Calculations on CaCoSi2 (P2_1/m, no. 11) with r²SCAN yield a net magnetization of 0.00 Bohr magnetons per atom.
Calculations on Pd3Ge4 (R-3m, no. 166) with r²SCAN yield a net magnetization of 0.00 Bohr magnetons per atom.
Calculations on Sc5Se5S2 (C2/m, no. 12) with r²SCAN yield a net magnetization of 0.00 Bohr magnetons per atom.
Calculations on La10Sn4O3 (I4/mmm, no. 139) with r²SCAN yield a net magnetization of 0.00 Bohr magnetons per atom.
With r²SCAN+rVV10, we obtain for Ba6Rh2Ag (P-31m) a net magnetization of 0.00 Bohr magnetons per atom.
Calculations on sulvanite Cu3VS4 (P-43m) with r²SCAN yield a net magnetization of 0.00 Bohr magnetons per atom.
Calculations on KMoO(PO4)Cl (P4/nmm) with r²SCAN+U yield a net magnetization of 0.00 Bohr magnetons per atom.
Calculations on Ba2OTe (P4/nmm) with HSE06+D3 yield a net magnetization of 0.00 Bohr magnetons per atom.